Simulation summary

When MoCr5 (Cmmm) is calculated with DFT (r2SCAN) (remark: metallic, and in good metals electrons carry most of the heat), the bulk over shear modulus is 1.08, the longitudinal sound speed is 6.19 km/s, the transverse sound speed is 3.98 km/s, the mean sound speed is 4.37 km/s, the Debye temperature is 549 K and the minimum lattice thermal conductivity is 1.4 W/(m K). We ran DFT (r2SCAN) on AgPSe (Pnma) and found that its bulk over shear modulus is 3.98, its longitudinal sound speed is 3.66 km/s, its transverse sound speed is 1.59 km/s, its mean sound speed is 1.80 km/s, its Debye temperature is 188 K and its minimum lattice thermal conductivity is 0.47 W/(m K).